Calculated properties

compound & space group & system & functional & remark & result \\
\hline
H$_2$Se/TiN(100), clean surface & - & molecularly adsorbed at 0.86 per nm² & rev-vdW-DF2 & the program warned about an electronic state & d$_{min}$(Se_ads-Ti_surf) 2.81 angstrom \\
reaction CCHCHO* + O* → CCHCO* + OH* on the Ir(111) surface & - & - & rev-vdW-DF2 & this method missed its lab check & E$_{TS}$ − E$_{IS}$, with the reactants adsorbed separately as the initial state 1.91 eV \\
amorphous SiO$_2$ with 4.1 OH per 100 Å² of surface & - & tetrakis(dimethylamido)hafnium adsorbed on a full inhibitor layer of butyltrihydroxysilane (bound by Si(nBu)(OH)3 + H* → SiC4H11O2* + H2O; 2.8 per nm²), A = 1.45 nm² per cell & transition-state theory on optB88-vdW//r2SCAN+rVV10 & not checked against measurements; one patch of a glass that a learned potential made; the slab has a lower form; with estimated vibrations & Arrhenius activation energy for molecular desorption (250 °C) 1.53 eV; log10(k$_{des}$/s⁻¹) for molecular desorption at 150 °C 4.0; log10(k$_{des}$/s⁻¹) for molecular desorption at 250 °C 7.5; log10(k$_{des}$/s⁻¹) for molecular desorption at 350 °C 9.9 \\
N on O's site in a stack of amorphous HfO2 between W(110) electrodes & - & 1.1 Å from the electrode's outer plane at interface 1, at a site bonded to 1 Hf + 3 W, 8.8×10¹³ per cm² & r2SCAN meta-GGA & one site in one model; not checked against measurements & formation energy at the Fermi energy of the electrode, using N$_2$ and O$_2$ molecules as chemical potential references 1.81 eV \\
InP (F-43m) with 6.25% of the P atoms replaced by Se (1.2×10²¹ cm⁻³) & - & periodic dopant array, charge state q = 0, cell fixed to the undoped r2SCAN+rVV10 lattice, no SOC & HSE06 on r2SCAN geometries & not checked against measurements & carrier group velocity at the Fermi surface divided by that of the pristine host band, corrected for the array's zone folding 1.01; spectral weight retained by the unfolded band at E$_F$ 86 %; relative Se weight in the band's Fermi-surface states 4.9 %; projection of the pristine host band onto the atom the dopant replaces, at the Fermi surface 2.7 % \\
amorphous Si$_3$N$_4$ with 4.3×10¹⁴ cm⁻² NH$_2$ and 4.3×10¹⁴ cm⁻² NH & - & reaction C2F3O2* + H2 → CF3COOH + H* at a full inhibitor layer of CF3COOH (bound by CF3COOH + NH2* → C2O2F3* + NH3; 3.4 per nm²), supercell area 1.16 nm², p$_{gas}$ = 10 Pa & transition-state theory on HSE06-D3(BJ)//r2SCAN+rVV10 & r2SCAN+rVV10 missed its lab check on layers' densities and losses; its edge-sharing tetrahedra may be unusually reactive; one patch of a glass that a learned potential made; the loss may only thin the layer; the slab has a lower form & log10 of net reaction events per site per second at 150 °C, disregarding competing reactions -20.6; log10 of net reaction events per site per second at 250 °C, disregarding competing reactions -16.2; log10 of net reaction events per site per second at 350 °C, disregarding competing reactions -13.2; log10 of net reaction events per site per second at 450 °C, disregarding competing reactions -11.1 \\
the gas-phase reaction Y(OtBu)3 + H2O → Y(OH)(OtBu)2 + tBuOH & - & - & PBE0-D3(BJ) & not checked against measurements & reaction enthalpy change, ΔH$_{rxn}$ (298 K) 9.0 kJ/mol; entropy of reaction, ΔS$_{rxn}$ (T = 298 K, P = 1 bar) 25 J/(mol K) \\
cubic BAs & No. 216 & S dopant on an As site, defects of charge +1 at 1 × 10²⁰ cm⁻³, no scattering by free electrons or holes & HSE06 (partly with r2SCAN force constants) + T-matrix and Boltzmann transport & the same calculation in r2SCAN missed its lab check on dopants that give free carriers & relative decrease in lattice thermal conductivity κ$_L$ at 300 K 83 %; 1/κ$_{defective}$ − 1/κ$_{pristine}$ at 300 K 3.1 m K/kW \\
GaAs & - & Pt dopant on a Ga site, defects of charge -1 at 1 × 10²⁰ cm⁻³, no scattering by free electrons or holes & r2SCAN + T-matrix and Boltzmann transport & this method missed its lab check on dopants that give free carriers; rough, as its electronic state depends on the k-points; sensitive to a small gap between the defect's levels & mean phonon-defect scattering rate at 0.5 THz (mass perturbation only) 0.039 ns⁻¹; mean phonon-defect scattering rate at 1 THz (mass perturbation only) 1.1 ns⁻¹; mean phonon-defect scattering rate at 1.5 THz (mass perturbation only) 23 ns⁻¹; mean phonon-defect scattering rate at 2 THz (mass perturbation only) 62 ns⁻¹; mean phonon-defect scattering rate at 3 THz (mass perturbation only) 24 ns⁻¹; mean phonon-defect scattering rate at 4 THz (mass perturbation only) 9.0 ns⁻¹ \\
Al(CH$_3$)I$_2$(ads) → Al(CH$_3$)I(ads) + I(ads) on Al-terminated γ-TiAl(110) & - & - & harmonic transition-state theory on optB88-vdW//rev-vdW-DF2 & the same calculation in rev-vdW-DF2 missed its lab check on barriers & log10 of the forward rate constant in s⁻¹ at 200 °C 12.0; log10 of the forward rate constant in s⁻¹ at 300 °C 12.0; log10 of the forward rate constant in s⁻¹ at 400 °C 12.1; log10 of the reverse rate constant in s⁻¹ at 300 °C, per site at unit coverages 12.0; log10 γ at 300 °C, γ = reaction probability per gas-surface collision 0.0 \\
reaction CH$_3$* + O* → CH$_2$* + OH* on the Pt(111) surface & - & - & RPBE//rev-vdW-DF2 & - & E$_{TS}$ − E$_{IS}$, with the reactants adsorbed separately as the initial state 1.55 eV \\
shorted metal-ferroelectric-metal structure of Pca2_1 Hf$_{0.5}$Zr$_{0.5}$O$_2$(001) with W(110) as top and bottom electrodes & - & 8 cation planes thick, ordered alloy, bcc W strained to fit the film, abrupt single-domain model, polarization counted from cubic fluorite, with 1/2 O removed and 1/2 N added for each outermost cation at its top interface, polarized toward the top interface, at the interface that the polarization points away from & r2SCAN+rVV10 & not checked against measurements & area-normalised count of contacts from film oxygen to electrode tungsten 18.9 per nm²; shortest contact distance between film O and electrode W atoms 2.07 angstrom; average O(film)–W(electrode) contact distance 2.18 angstrom; area-normalised count of contacts from film zirconium to electrode tungsten 13.9 per nm²; shortest contact distance between film Zr and electrode W atoms 2.93 angstrom; average Zr(film)–W(electrode) contact distance 3.40 angstrom \\
B-Ta$_2$O$_5$ & No. 15 & Mo dopant on a Ta site & r2SCAN with HSE06 band edges & - & zero-phonon line (ZPL) for hole capture at q = 0 3.04 eV; E$_{rel}$ (h⁺ capture at q = 0) 0.92 eV; avg. phonon energy (h⁺ capture at q = 0) 83 meV; lower-bound Huang-Rhys factor for capture of a hole by the defect with charge 0 11.0; classical activation barrier to radiationless hole capture at a centre of charge 0 1.23 eV; FWHM at 300 K of the luminescence from hole capture by a centre of charge 0 0.68 eV \\
InF$_3$(01$\bar{1}$2) surface & - & reaction In* + 3 F* + 3 CH3OH(g) → In vacancy + In(OCH3)3(g) + 3 HF(g) at a top In atom (originally bonded to 6 F), surface area of 1.17 nm² per cell & RPBE//r2SCAN+rVV10 & r2SCAN+rVV10 missed its lab check on which materials etch & overall reaction energy per atom removed 4.50 eV \\
neutral complex [Sb(NO$_3$)(OH)$_2$(H$_2$O)] in water & - & seesaw, singlet, ligand bound by 1 O; ligand, in any protonation state: nitrate & B3LYP-D4/C-PCM with 12 explicit outer waters & - & average Sb–O(ligand) bond length 2.518 angstrom; Sb–O(H) bond length (avg.) 2.019 angstrom; mean bond length ⟨Sb–O$_w$⟩ 2.209 angstrom; H-bond count with outer waters (solute as donor) 3; number of hydrogen bonds donated to the solute by outer-shell water molecules 4 \\
clean m-HfO$_2$($\bar{1}$11) & - & reaction Hf* + TaCl5(g) → [1 Ta in Hf's place, with 1 Cl adsorbed]* + HfCl4(g) at a top Hf atom (originally bonded to 6 O), surface area of 1.31 nm² per cell & ωB97M-V//r2SCAN+rVV10 & not checked against measurements & reaction energy for the conversion step -1.45 eV \\